PdAg2 (space group Immm), (001) surface, 8.6 Å film by EAM (force field) → surface energy γ 1.1 J m⁻²
HfRh₃ (space group No. 221), substitutional Ti impurity at the Hf site, 1 of 8 replaced by r²SCAN → lattice parameter a 3.902 angstrom, ⟨dNN⟩ (dopant site, 12-fold coordination) 2.725 angstrom, relative variation of the volume per atom -0.786 %
Sn2SiGeO8 (space group Immm), P substituting for O (next to 1 Ge, 1 Si and 1 Sn), 1 in 16 by r²SCAN → total spin moment ms of the cell 1 μ_B, largest single-site spin moment (m_max) 0.427 μ_B
Cd2V2O7 (space group C2/m), P substituting for O (site 1 of 3), 1 in 21 by GGA-PBE → total spin moment ms of the cell 1 μ_B, largest single-site spin moment (m_max) 0.334 μ_B